Simulation summary

- AlCpCl adsorbed on Al/Co-terminated CoAl(110): rev-vdW-DF2 nearest surface Co distance from adsorbate Al 2.42 Å, minimum Al-Al bond length between adsorbate and surface 2.54 Å, nearest surface Co distance from adsorbate C 2.08 Å, nearest surface Al distance from adsorbate C 2.28 Å, r(Al–C) within the adsorbate 2.18 Å, maximum C-C bond length within the adsorbate 1.52 Å